| Compound | Space group | Functional | Formation energy from the elements [eV atom⁻¹] |
|---|---|---|---|
| AlSr2AsO6 | Fm-3m | GGA-PBEsol | -2.5 |
| InNaH4 | Cmcm | r²SCAN+D3(BJ)-ATM | 0.0 |